According to DFT (r2SCAN), V2GaC (space group P63/mmc) has a volume of 11.8 Å³ per atom.
According to DFT (r2SCAN), the (11-26) surface of HfGeCl6 (space group R3) has a surface energy of 0.07 J/m².
At the r2SCAN+rVV10 level, the luzonite-type In₀.₂₅Ga₀.₇₅N (110) surface shows a surface energy of 2.01 J/m².
At the r2SCAN+U level, YCuO2 (space group P-6m2) shows a calculated band gap of 2.19 eV. Experiment gives YCuO2 (phase not stated) an optical gap of 3.5 eV.